DFT results

[r2SCAN+rVV10] Zr2HS3Br3 (Cm): net magnetization = 0.00 μB per atom
[hybrid DFT (HSE06)] InSe (C2/m): calculated minimum direct band gap = 1.93 eV; vs expt.: InSe (rhombohedral, R3m): smallest direct gap = 1.35 eV
[DFT (PBEsol)] La3Si3F2 (Cmcm): smallest principal plasma frequency = 0.54 eV, maximum plasma frequency over all directions = 3.11 eV, root-mean-square Fermi speed ⟨v_F²⟩^(1/2) = 3.15 10⁵ m/s, bulk resistivity times mean free path, ρ0λ = 32.9 10⁻¹⁶ Ω m², ρλ along the best axis = 18.3 10⁻¹⁶ Ω m², ρ × λ (worst-case axis) = 439.4 10⁻¹⁶ Ω m²
[hybrid DFT (HSE06)] Hf2O2(CO3)F2 (Amm2): electronic contribution to the dielectric constant = 2.41, frequency of the lowest Γ-point optical mode = 57 cm-1, maximum zone-center phonon frequency with LO-TO splitting = 1758 cm-1
[isotropic Eliashberg theory in PBEsol] Cr3Si-type Mo3Al: superconducting critical temperature Tc from the isotropic Eliashberg equations = 0.0 K; vs expt.: superconducting temperature = 0.6 K (A15)
[DFT (r2SCAN)] PdAsSe (P213): α_sol (flat surface) = 48 %, quasi-static Q_LSPR (−ε1/ε2) at 633 nm = 0.00, reflectance at 633 nm = 46 %
[a learned potential, which relaxed it where DFT didn't] LaRhCuH (P-6m2): equilibrium volume predicted by a machine-learned interatomic potential = 15.72 Å^3/atom, E_form (relaxed and evaluated with an ML potential) = -0.444 eV per atom, energy relative to competing phases after MLIP-only relaxation = 77 meV/atom
[r2SCAN, of the electrons alone, at long wavelengths] K3Ba3AsP2 (Cmcm): birefringence = 0.023, RI = 2.634